{"compound": "Ir2LaP", "space_group": "No. 180", "method": "r²SCAN", "absorptive part of the interband relative permittivity at 0.5 eV": 16, "absorptive part of the interband relative permittivity at 0.75 eV": 13, "absorptive part of the interband relative permittivity at 1 eV": 19, "absorptive part of the interband relative permittivity at 1.25 eV": 21, "absorptive part of the interband relative permittivity at 1.5 eV": 20, "absorptive part of the interband relative permittivity at 2 eV": 25}
{"compound": "Co2Ga2Mg", "space_group": "No. 83", "method": "r²SCAN", "ratio of bulk to shear moduli (K/G)": 1.64, "longitudinal sound velocity [km s⁻¹]": 5.50, "shear sound velocity [km s⁻¹]": 3.19, "mean acoustic wave velocity [km s⁻¹]": 3.54, "Debye temperature [K]": 443, "minimal lattice thermal conductivity (k_min) [W m⁻¹ K⁻¹]": 1.2}
{"compound": "CuK2O10Si4", "space_group": "No. 11", "method": "r²SCAN", "DOS effective mass m_d* of the conduction band [m₀]": 26, "electron effective density of states (Nc) at room temperature [cm⁻³]": 3.3e+21, "energy distance to the next-lowest conduction band with the same spin orientation [eV]": 0.00, "density-of-states mass m_d* for holes [m₀]": 19, "effective density of states in the valence band at room temperature [cm⁻³]": 2e+21, "spacing between the uppermost valence band and the next one of like spin [eV]": 0.00}
{"compound": "Pu2H2Br3Cl", "space_group": "P3m1", "method": "r²SCAN+rVV10", "m_n* parallel to the (001) plane [m₀]": 15}
{"compound": "Ti3V2Ga3", "space_group": "Immm", "method": "r²SCAN", "shortest V–Ga distance [angstrom]": 2.61, "shortest Ti–V distance [angstrom]": 2.65, "shortest Ti–Ga distance [angstrom]": 2.68}
{"compound": "Ge2La2Mg", "space_group": "No. 127", "method": "r²SCAN", "number of 5d electrons per lanthanum atom in filled states": 2.3, "normalized first moment of the occupied La 5d projected density of states about E_F [eV]": -1.87, "number of 4f electrons per lanthanum atom in filled states": 0.1, "normalized first moment of the occupied La 4f projected density of states about E_F [eV]": -1.39, "number of 4s electrons per germanium atom in filled states": 1.4, "normalized first moment of the occupied Ge 4s projected density of states about E_F [eV]": -8.18}
{"compound": "Zr2Pt3", "space_group": "Cmcm", "method": "r²SCAN", "N(E_F) including spin-orbit coupling [per eV per atom]": 0.47, "E_coh (SOC) [eV/atom]": 6.44}
{"compound": "Co4Hf3Sc", "space_group": "No. 47", "method": "r²SCAN", "remark": "metallic, and in good metals electrons carry most of the heat", "ratio of bulk to shear moduli (K/G)": 1.73, "longitudinal sound velocity [km s⁻¹]": 4.85, "shear sound velocity [km s⁻¹]": 2.77, "mean acoustic wave velocity [km s⁻¹]": 3.08, "Debye temperature [K]": 365, "minimal lattice thermal conductivity (k_min) [W m⁻¹ K⁻¹]": 0.92}
{"compound": "ordered Cs0.125Rb0.5K0.375F", "space_group": "No. 166", "method": "r²SCAN", "computed band-gap energy [eV]": 6.2}
{"compound": "Y2RuIrIn", "space_group": "Imm2", "method": "r²SCAN", "volume-normalised absorption cross-section of a small spherical particle in water over 400–700 nm [μm²/μm³]": 14, "volume-normalised absorption cross-section of a small spherical particle in water over 700–1350 nm [μm²/μm³]": 5.4}
{"compound": "Hf3ZrIr12", "space_group": "P4/mmm", "method": "r²SCAN", "avg. Bader charge (Hf) [e]": 1.90, "avg. Bader charge (Zr) [e]": 1.85, "avg. Bader charge (Ir) [e]": -0.63}
{"compound": "silver(I) perrhenate (AgReO4)", "space_group": "No. 88", "method": "r²SCAN", "electron band mass [m₀]": 1.30}
{"compound": "NbRuV2", "space_group": "No. 123", "method": "r²SCAN", "principal component of the electric field gradient at the niobium site [×10²¹ V/m²]": -3.84, "Nb-site field-gradient asymmetry parameter": 0.00, "absolute value of eQV_zz/h at the niobium nucleus [MHz]": 29.7, "max. NQR freq. (Nb) [MHz]": 4.95, "principal component of the electric field gradient at the vanadium site [×10²¹ V/m²]": -0.46, "V-site field-gradient asymmetry parameter": 0.50}
{"compound": "F2Li2MnO8P2V", "space_group": "No. 2", "method": "r²SCAN+U shifted to the HSE06 gap", "principal refractive index at 589 nm (49° from a)": 1.65, "principal refractive index at 589 nm (39° from b)": 1.77, "refractive index at 589 nm at 29° to the c axis": 2.14}
{"compound": "Bi2Ca2O2Se3", "space_group": "No. 12", "method": "r²SCAN", "remark": "elastically unstable", "second-order elastic constant C46 [GPa]": -12.0}
{"compound": "AuInMg5", "space_group": "No. 123", "method": "r²SCAN", "E_f [eV/atom]": -0.3}
{"compound": "GeMgS3", "space_group": "No. 14", "method": "HSE", "computed band-gap energy [eV]": 3.6}
{"compound": "Al2AuPd4Y", "space_group": "No. 139", "method": "r²SCAN", "shortest Pd–Al distance [angstrom]": 2.57, "shortest Y–Au distance [angstrom]": 2.97}
{"compound": "C10H18Cl2N2O4Zn", "space_group": "No. 15", "method": "r²SCAN+rVV10", "DOS effective mass m_d* of the conduction band [m₀]": 1.6, "electron effective density of states (Nc) at room temperature [cm⁻³]": 5.1e+19, "energy distance from the lowest conduction band to the next [eV]": 0.05, "hole effective mass [m₀]": 3.2, "density-of-states mass m_d* for holes [m₀]": 5.7, "effective density of states in the valence band at room temperature [cm⁻³]": 3.5e+20}
{"compound": "Tl3CaNi2F9", "space_group": "P-3m1", "method": "r²SCAN+U", "electron band mass [m₀]": 0.67}
{"compound": "CrFeRh", "space_group": "I4mm", "method": "r²SCAN", "absorptive part of the interband relative permittivity at 0.5 eV": 26, "absorptive part of the interband relative permittivity at 0.75 eV": 38, "absorptive part of the interband relative permittivity at 1 eV": 53, "absorptive part of the interband relative permittivity at 1.25 eV": 41, "absorptive part of the interband relative permittivity at 1.5 eV": 44, "absorptive part of the interband relative permittivity at 2 eV": 37}
{"compound": "LaY2", "space_group": "No. 12", "method": "r²SCAN", "atomic volume [Å³ per atom]": 35}
{"compound": "GeS5Sr2Zr", "space_group": "No. 36", "method": "HSE", "computed band-gap energy [eV]": 0.8}
{"compound": "Bi7Ta3O18", "space_group": "P1", "method": "r²SCAN shifted to the HSE06 gap", "lowest photon energy with direct absorption coefficient α_dir ≥ 1 μm⁻¹ [eV]": 3.99, "computed absorption onset relative to the band gap [eV]": 0.32, "lowest photon energy with direct absorption coefficient α_dir ≥ 10 μm⁻¹ [eV]": 4.40, "α_dir(589 nm) [per μm]": 0.00, "η_max of an ideal 0.5 μm thick solar cell (direct transitions only) [%]": 0.0}